Calculated properties

## orthorhombic Ga3NiTi2 (Pmm2, No. 25)
r2SCAN results
mean interband ε2 from 800 to 2500 nm: 41

## orthorhombic LiH2SeI (Pmma, No. 51)
r²SCAN with spin–orbit coupling results
valence spin splitting: 0.00 meV
valence spin splitting coefficient α: 0.00 eV Å
conduction spin splitting: 0.00 meV
conduction spin splitting coefficient α: 0.00 eV Å

## monoclinic C6H8N4O2 (P21/c, No. 14)
r²SCAN+rVV10 results
distance to the next valence band: 0.00 eV

## rhombohedral In2ZnS4
r²SCAN+rVV10 results
electron effective mass: 0.19 electron masses

## monoclinic RuBaO4 (P21/c, No. 14)
r2SCAN results
gap slope with pressure: -21.8 meV/GPa
computed gap slope with log volume: 1.06 eV
computed least direct gap slope with log volume: 0.95 eV
log moment slope with log volume: 0.06
hydrostatic bulk modulus: 48.5 GPa

## trigonal Ac2O2Se (P-3m1, No. 164)
r2SCAN results
electron density of states mass: 0.42 m_e
effective density of conduction states at 300 K: 6.9e+18 per cm³
distance to the next conduction band: 1.85 eV
hole mass: 1.4 m_e
hole density of states mass: 2.9 m_e
effective density of valence states at 300 K: 1.2e+20 per cm³

## tetragonal Sn3Ru4Sc (I4/mmm, No. 139)
r2SCAN results
bulk modulus: 193 GPa

## tetragonal SnPd5P (P4/mmm, No. 123)
r2SCAN results
interband ε2 (0.5 eV): 31
interband ε2 (0.75 eV): 30
interband ε2 (1 eV): 46
interband ε2 (1.25 eV): 25
interband ε2 (1.5 eV): 24
interband ε2 (2 eV): 25

## cubic WO2 (Fm-3m, No. 225)
r²SCAN+U results
electron density of states mass: 1.5 m_e
effective density of conduction states at 300 K: 4.8e+19 per cm³
distance to the next conduction band of its spin: 0.00 eV
distance to the conduction bottom of the other spin: 0.34 eV
hole mass: 1.0 m_e
hole density of states mass: 2.8 m_e

## tetragonal Co3Y5 (I4/mcm, No. 140)
r2SCAN results
states at the Fermi level per eV per atom of its element (Y 4d): 0.53
states at the Fermi level per eV per atom of its element (Co 3d): 0.50

## rhombohedral Ni3Mg2Ge2 (R3m, No. 160)
r2SCAN results
resistivity times mean free path along worst axis: 13.8 ×10⁻¹⁶ Ω m²

## tetragonal Pt9Mn2Mo (P4/mmm, No. 123)
r2SCAN results
states at the Fermi level: 0.70 per eV per atom

## monoclinic Ru2Ca3O7 (P2/c, No. 13)
r2SCAN results
states at the Fermi level per eV per atom of its element (Ca 3d): 0.029
states at the Fermi level per eV per atom of its element (Ru 4d): 1.09
states at the Fermi level per eV per atom of its element (O 2p): 0.14

## tetragonal Zn2Pt2Sr (P4/nmm, No. 129)
r2SCAN results
formation energy: -0.76 eV per atom

## orthorhombic Zn4Ag3Ca2 (Fmmm, No. 69)
r2SCAN results
mean Bader basin volume (Ca): 14.5 Å³
mean Bader basin volume (Ag): 21.5 Å³
mean Bader basin volume (Zn): 21.0 Å³

## tetragonal SnTiO4 (I-4m2, No. 119)
r2SCAN results
field gradient Vzz (Ti): -0.51 ×10²¹ V/m²
field gradient's asymmetry (Ti): 0.00
quadrupole coupling size (Ti): 3.06 MHz
highest NQR line (Ti): 0.657 MHz
field gradient Vzz (Sn): 5.69 ×10²¹ V/m²
field gradient's asymmetry (Sn): 0.00